Computed values

WTiSe4 (No. 187), neutral V_{Se} (next to 3 W), 24-atom simulation cell, with respect to the elemental phases by DFT (PBEsol) (remark: doubtful: it includes the strain energy of another functional's geometry) → formation energy 3.62 eV
GaAlS3 (No. 12), neutral Ga_{Al}, 30-atom simulation cell, with respect to the elemental phases by SevenNet-l3i5+D3(BJ) (machine-learned potential) → formation energy 1.34 eV
ordered In0.5Ga0.5Se (No. 156), neutral Ga_{In} (site 3 of 3), 36-atom simulation cell, with respect to the elemental phases by MACE-MPA-0+D3(BJ) (machine-learned potential) → formation energy -0.28 eV
W4Se5Te3 (Pm), neutral Se vacancy (site 1 of 5), 24-atom cell, from the pure elements by rev-vdW-DF2 → formation energy 3.45 eV